Calculated properties

With PBE, we obtain for LuInSn (#74) (keeping the LuAlSn lattice) a N(E) within ~0.2 eV of EF of 0.436 states/eV per atom.